{"compound": "β-silicon nitride", "system": "sulfur on the nitrogen site, on the N site with 3 Si neighbours at a mean 1.74 Å, net spin 1 μB at charge -2 and 0 μB at charge -3, in a metastable form at charge -2", "method": "DD-r2SCAN", "remark": "it has rearranged away from the named sites; one charge is never the lowest (negative U); a lower electronic state was found; such values missed their lab check", "lattice relaxation energy in charge state -2, starting from the relaxed structure of charge state -3 [eV]": 1.25, "S (q = -2, from the q = -3 geometry)": 36, "1D effective phonon energy ħΩ, charge -2, -2/-3 CCD [meV]": 30, "lattice relaxation energy in charge state -3, starting from the relaxed structure of charge state -2 [eV]": 1.47, "S (q = -3, from the q = -2 geometry)": 45, "1D effective phonon energy ħΩ, charge -3, -2/-3 CCD [meV]": 29}
{"compound": "zincblende Si0.5Ge0.5", "system": "cobalt interstitial defect, an ordered alloy, net spin 2 μB at charge +1 and 3 μB at charge 0", "method": "HSE06", "remark": "such energies were too low in their lab check", "vertical optical emission energy, conduction band to defect, charge +1 before capture [eV]": 0.07, "vertical photoionisation energy for electron release from charge state 0 [eV]": 0.09, "vertical luminescence energy for valence-band hole capture, initial defect charge 0 [eV]": 1.00, "vertical photoionisation energy for hole release from charge state +1 [eV]": 1.02}
{"compound": "zinc-blende BP", "space_group": "F-43m", "system": "Ta on B's site, neutral, 2 unpaired electrons, 1e20 defects/cm³, 300 K, relaxation-time approximation", "method": "r2SCAN + T-matrix and Boltzmann transport", "remark": "this method missed its lab check; leaves out scattering by the defect's spin or reorientation", "phonon frequency at 50% cumulative lattice thermal conductivity [THz]": 6.0, "phonon mean free path at 50% cumulative thermal conductivity [nm]": 73}
{"compound": "3C-silicon carbide", "space_group": "#216", "system": "iron on the silicon site, charge +1, 1 unpaired electron", "method": "r2SCAN + T-matrix", "remark": "not checked against measurements; the defect's scattering is probably a little low; a weak resonance can come from the cell's size; leaves out scattering by the defect's spin or reorientation", "resonance frequency for phonon scattering [THz]": 6.3}
{"compound": "free pair of neutral lanthanum and tungsten atoms", "system": "lowest electronic state found, head-on collision, by centre-of-mass energy", "method": "scalar-relativistic MP2", "remark": "not checked against measurements; lacks spin-orbit coupling, which matters here; less sure, as one determinant describes the pair poorly", "r_min at 300 eV [Å]": 1.005}
{"compound": "third transition state in the aqueous cleavage of the Si-Si bond of SiHF-Si on an edge of a ten-atom cage cut from silicon and capped with H, as on a (100) face (a cluster model of silicon) by HF", "system": "3 further explicit waters, etchant at 1 mol/L, associative path; at this point: H transfer", "method": "B3LYP-D4/C-PCM", "Si–Si distance to the leaving group [Å]": 3.670, "magnitude of the unstable-mode frequency [cm-1]": 585}
{"compound": "interstitial C at the coincidence interface of Si-terminated CoSi2(111) with β-Si3N4(0001)", "system": "one solute atom per 0.49 nm², matched at 4:1 surface cells, rotated by 0°, Si3N4 strained by -1.2% and -1.2%", "method": "RPBE", "remark": "the same calculation in r2SCAN missed its lab check; an idealized interface, with no sites tried inside the Si3N4; the fracture surfaces are metastable", "Rice-Wang ΔW_sep per solute, solute retained on the cleaved CoSi2 surface (< 0 embrittling) [eV]": 0.21}
{"compound": "gaseous Ir(SiH3)(CO)3", "system": "name: tricarbonyl(silyl)iridium", "method": "B2GP-PLYP-D3(BJ)//ωB97X-D3(BJ)", "remark": "not checked against measurements", "vertical ionisation energy (VIE) [eV]": 8.92, "adiabatic ionization energy [eV]": 8.39, "vertical EA [eV]": 1.45, "AEA [eV]": 2.04, "vertical photodetachment energy of the anion [eV]": 2.64}
{"compound": "Pca2₁ ZrO2 with Y on 6.25% and Nb on 6.25% of the cation sites", "system": "(001) film at -2% biaxial strain, one quasi-random Zr28Y2Nb2O64 cell", "method": "PBEsol", "remark": "not checked against measurements", "mean strain-clamped static permittivity, electronic plus ionic": 25.5, "static dielectric constant normal to the film at fixed strain": 27.5, "average high-frequency dielectric constant ε_∞": 5.57, "static relative permittivity ε_r along the long axis a at constant strain": 21.9, "clamped static relative permittivity along b": 27.0, "static dielectric constant parallel to the polarization axis c at constant strain": 27.5}
{"compound": "GeH4 adsorbed on the clean anatase TiO2(101) surface", "system": "coverage 0.86 per nm², intact", "method": "HSE06-D3//r2SCAN+rVV10", "remark": "not checked against measurements", "energy of adsorption, negative when adsorption is favorable [eV]": -0.44}
{"compound": "near-interface Si dangling bond with one Ge and two Si back-bonds under HfO2/SiO2 on Si-strained Si0.5Ge0.5(001)", "system": "0.5 Å into the Si0.5Ge0.5 from interface 1, the upper (001) face of Si0.5Ge0.5 against SiO2, total charge 0, reaction: Si• + H2 → Si-H + H", "method": "RPBE", "remark": "one path at one site in one model; the bonds that change differ from those named; the released atom ends up bonded, not free; the same calculation in HSE06 missed its lab check", "E_IS − E(DB⁰) − E(H2, gas) [eV]": 0.00, "E_TS relative to neutral DB + H2(g) [eV]": 1.41, "E_FS − E(DB⁰) − E(H2, gas) [eV]": 0.18, "ΔE(∞), reactants and products each at infinite separation [eV]": 1.27}
{"compound": "Ti5Si3 (pentatitanium trisilicide)", "space_group": "#193", "system": "nitrogen interstitial defect", "method": "RPBE", "remark": "not checked against measurements", "defect formation energy relative to the lowest-energy N site at the Ti-rich limit where a native defect becomes spontaneous [eV]": 0.00, "defect formation energy relative to the lowest-energy N site at the Si-rich limit where a native defect becomes spontaneous [eV]": 0.00, "defect formation energy relative to the lowest-energy N site, with chemical potentials halfway between their extremes [eV]": 0.00}